Computed values

Calculations on Sn₃As₄ (P4̄3m) (3 GPa) with DFT-LDA yield a hole effective mass (harmonic mean over directions) of 0.315 m_0.
With r2SCAN meta-GGA, we obtain for TiTcNiAl (F4̄3m) (constrained to the TiTcPtAl lattice) an electronic density of states near the Fermi level (within about 0.2 eV) of 0.160 states/eV per atom, a ⟨vF⟩ of 2.555 10⁵ m/s, a G_VRH of 88.56 GPa, a VRH-averaged elastic modulus E of 220.4 GPa, an elastic stiffness constant C11 of 267.6 GPa and an elastic stiffness constant C12 of 81.56 GPa.
Calculations on wurtzite-stannite MgCu₂SiS₄ ((100)-plane biaxial strain: -0.75%) with DFT (PBEsol) yield a hole effective mass (harmonic mean over directions) of 0.735 m_0, an E(ε) − E(0) of 0.877 meV per atom and an average in-plane stress (tensile positive) of -0.938 GPa.
With optB86b-vdW, we obtain for BiAsTe₃ (R3m) (remark: doubtful: it includes the strain energy of another functional's geometry) an E_form of -0.1 eV atom⁻¹.
Calculations on Ni₆In₂Sn₄BiSb (P1) with DFT (PBEsol) yield a mean atomic volume of 18 Å³ per atom.
Calculations on Pd₂AgCu₃ (I4/mmm) (I4/mmm-ordered, unlike-pair fraction 67%) with r2SCAN meta-GGA yield an electronic density of states near the Fermi level (within about 0.4 eV) of 0.262 states/eV per atom and an energy relative to the ordered P4/mmm structure of -7.664 meV per atom.
With rVV10, we obtain for C₆F₈O₄ (P1̄) (1.5 GPa) a mean atomic volume of 11 Å³ per atom.
Calculations on Pd₂Se (P6₃/mmc) with RPA@r2SCAN yield an E_form of -0.2 eV atom⁻¹.